DFT results

Hf₆O (space group P3̄1c, #163) was studied in r²SCAN, where its density of states within about 0.4 eV of the Fermi energy equals 0.507 states/eV per atom. Within PBE, W substituting for Hf in HfTa2NbN4 (space group P-6m2) (1 in 4) is found to have a density of states within about 0.4 eV of the Fermi energy of 0.242 states/eV per atom.